DFT results

With r2SCAN+rVV10, we obtain for Cmcm ZrSi2(010) on Pnnm OsAs2(010) (remark: this method failed a lab check: work of separation) an ideal work of separation of 2.50 J/m2.
With r2SCAN+rVV10 with HSE06 band edges, we obtain for the MAX-phase Ti$_{2}$AlN(0001)/orthorhombic LaInO$_{3}$(110) interface (remark: this method failed a lab check: a barrier's change between two metals on one substrate) a Schottky barrier Φ$_{n}$ of 1.00 eV and a Schottky barrier Φ$_{p}$ of 3.35 eV.
Calculations on P63/mmc WS2(0001) on Pnna BiTaO4(010) with r2SCAN+rVV10 yield an ideal work of separation of 0.26 J/m2, a closest atomic contact across the interface of 3.36 angstrom and an interface dipole barrier of 0.08 eV.
Calculations on hexagonal AlN(11$\bar{2}$0) with a rhombohedral MgTiO$_{3}$(01$\bar{1}$2) overlayer with r2SCAN+rVV10 yield an ideal work of separation of 3.22 J/m2, a closest atomic contact across the interface of 1.79 angstrom and an interface dipole barrier of -0.53 eV.
With r2SCAN+rVV10, we obtain for monoclinic As$_{2}$Te$_{3}$(001) with an α-Pt$_{2}$Si(101) overlayer a closest atomic contact across the interface of 2.42 angstrom and an interface dipole barrier of 0.78 eV.
With r2SCAN with HSE06 band edges, we obtain for a film of CdNi on amorphous SiO$_{2}$ (remark: a learned potential made the glass; doubtful) a Schottky barrier Φ$_{p}$ of 5.419 eV.
Calculations on the Sb(0001)–TiC(110) interface with r2SCAN+rVV10 yield a vertical distance across the interface of 1.79 angstrom.
Calculations on tetragonal BaTiO$_{3}$(100) with a cubic CoAl$_{2}$O$_{4}$(100) overlayer with r2SCAN+rVV10 yield an ideal work of separation of 2.17 J/m2, a closest atomic contact across the interface of 1.76 angstrom and an interface dipole barrier of -0.04 eV.
Calculations on the rhombohedral Al$_{4}$C$_{3}$(0001)/orthorhombic PdF$_{4}$(110) heterointerface with r2SCAN+rVV10 with HSE06 band edges yield an E$_{v}$(Al$_{4}$C$_{3}$) - E$_{v}$(PdF$_{4}$) of 2.10 eV and an E$_{c}$(Al$_{4}$C$_{3}$) - E$_{c}$(PdF$_{4}$) of 1.29 eV.
With r2SCAN+rVV10, we obtain for Cd(0001) on W2B(101) (CuAl2 structure) an ideal work of separation of 2.49 J/m2, a work of adhesion (capped at twice the metal surface energy) of 0.92 J/m2, a wetting angle θ of 0 ° and a vertical distance across the interface of 2.10 angstrom.
Calculations on In0.1875Al0.8125Sb/In0.0625Ga0.9375As0.1875Sb0.8125 on InAs(001) with HSE06+SOC yield an E$_{c}$(In$_{0.0625}$Ga$_{0.9375}$As$_{0.1875}$Sb$_{0.8125}$) - E$_{c}$(In$_{0.1875}$Al$_{0.8125}$Sb) of -0.650 eV, an E$_{v}$(In$_{0.1875}$Al$_{0.8125}$Sb) - E$_{v}$(In$_{0.0625}$Ga$_{0.9375}$As$_{0.1875}$Sb$_{0.8125}$) of -0.201 eV, a computed band gap E$_{g}$ of In$_{0.1875}$Al$_{0.8125}$Sb of 1.271 eV and a computed band gap E$_{g}$ of In$_{0.0625}$Ga$_{0.9375}$As$_{0.1875}$Sb$_{0.8125}$ of 0.419 eV.
Calculations on BiOI monolayer/Pt(110) with r2SCAN+rVV10 yield a work of adhesion W$_{adh}$ for rigid separation of 0.903 J/m2, an out-of-plane spacing between the 2D layer and the electrode of 2.495 angstrom, a work function Φ of the contact of 5.507 eV and a change in vacuum level upon adsorption of the 2D material of -1.086 eV.
Calculations on Ba0.5Sr0.5Zr0.75Ti0.25O3/PbZr0.5Sn0.5O3 on Ba0.5Sr0.5Zr0.75Ti0.25O3(001) with a dielectric-dependent hybrid+SOC yield an E$_{v}$(Ba$_{0.5}$Sr$_{0.5}$Zr$_{0.75}$Ti$_{0.25}$O$_{3}$) - E$_{v}$(PbZr$_{0.5}$Sn$_{0.5}$O$_{3}$) of -0.861 eV, a computed band gap E$_{g}$ of Ba$_{0.5}$Sr$_{0.5}$Zr$_{0.75}$Ti$_{0.25}$O$_{3}$ of 4.444 eV and a computed band gap E$_{g}$ of PbZr$_{0.5}$Sn$_{0.5}$O$_{3}$ of 3.550 eV.
With HSE06+SOC, we obtain for the In$_{0.5625}$Ga$_{0.4375}$As$_{0.875}$P$_{0.125}$/InAs$_{1-x}$P$_{x}$ (x = 0.6875) heterojunction grown on GaAs$_{0.4375}$Sb$_{0.5625}$(110) an E$_{c}$(InAs$_{0.3125}$P$_{0.6875}$) - E$_{c}$(In$_{0.5625}$Ga$_{0.4375}$As$_{0.875}$P$_{0.125}$) of 0.174 eV, an E$_{v}$(In$_{0.5625}$Ga$_{0.4375}$As$_{0.875}$P$_{0.125}$) - E$_{v}$(InAs$_{0.3125}$P$_{0.6875}$) of 0.214 eV, a computed band gap E$_{g}$ of In$_{0.5625}$Ga$_{0.4375}$As$_{0.875}$P$_{0.125}$ of 0.645 eV and a computed band gap E$_{g}$ of InAs$_{0.3125}$P$_{0.6875}$ of 1.032 eV.
With a dielectric-dependent hybrid+SOC, we obtain for the LaGa$_{x}$Sc$_{1-x}$O$_{3}$ (x = 0.75)/LaScO$_{3}$ heterojunction grown on SrSnO$_{3}$(001) an E$_{v}$(LaGa$_{0.75}$Sc$_{0.25}$O$_{3}$) - E$_{v}$(LaScO$_{3}$) of 0.027 eV, a computed band gap E$_{g}$ of LaGa$_{0.75}$Sc$_{0.25}$O$_{3}$ of 6.161 eV and a computed band gap E$_{g}$ of LaScO$_{3}$ of 6.173 eV.
Calculations on Ni2Ga3 on O-terminated diamond(111) with r2SCAN with HSE06 band edges (remark: this method failed its lab check) yield a Schottky barrier Φ$_{n}$ of 4.22 eV and a Schottky barrier Φ$_{p}$ of 1.08 eV.
With r2SCAN+rVV10, we obtain for fcc Au(111) with a B2 TiTc(111) overlayer an ideal work of separation of 3.58 J/m2, a closest atomic contact across the interface of 2.62 angstrom and a work function of TiTc minus that of Au of -1.41 eV.
Calculations on the interface between ScZn and SiGe(001) with r²SCAN yield an interface energy E$_{int}$ of -0.41 J/m2.
Calculations on the interface between Sc$_{3}$Si$_{5}$ and SiGe(110) with r2SCAN with HSE06 band edges yield a Schottky barrier Φ$_{n}$ of 0.68 eV and a Schottky barrier Φ$_{p}$ of 0.36 eV.
With r2SCAN+rVV10, we obtain for rhombohedral Sb$_{2}$Te$_{2}$Se(0001) with an orthorhombic Cr$_{3}$C$_{2}$(001) overlayer a closest atomic contact across the interface of 2.57 angstrom and an interface dipole barrier of 0.57 eV.
Calculations on TiO$_{2}$(112) (I4$_{1}$/amd) with a cubic SrTe(100) overlayer with r2SCAN+rVV10 yield an ideal work of separation of 0.46 J/m2, a closest atomic contact across the interface of 2.36 angstrom and an interface dipole barrier of -1.02 eV.
With r2SCAN+rVV10 with dielectric-dependent hybrid r2SCAN band edges, we obtain for I-42d CuInSe2(110) on F-43m BeTe(110) an E$_{v}$(CuInSe$_{2}$) - E$_{v}$(BeTe) of 0.04 eV.
With r2SCAN+rVV10 with dielectric-dependent hybrid r2SCAN band edges, we obtain for the tetragonal CuAlS$_{2}$(110)/cubic ZnS(110) heterointerface an E$_{v}$(CuAlS$_{2}$) - E$_{v}$(ZnS) of 0.85 eV.
Calculations on TiSi(001)/Si(111) contact with Ga dopant atoms on interfacial Si sites (at a coverage of 1.95 × 10¹⁴ atoms cm⁻²) with HSE06 (remark: an idealized interface; the same calculation in r2SCAN failed its lab check) yield an electron Schottky barrier height of 0.80 eV and a hole Schottky barrier height of 0.35 eV.